Simulation summary

Calculations on the (11-20) face of trigonal ordered Ge0.5SiSn0.5C [P3m1] (7.1 Å thick film) with PBE+D3(BJ) yield an electron affinity χ of 4.19 eV.
Calculations on the (10-10) face of WZ aluminum arsenide (6.9 Å thick film) with DFT-LDA yield an electron affinity χ of 4.06 eV. In the lab, AlAs (F-43m) shows an electron affinity of 3.5 eV (approximate value).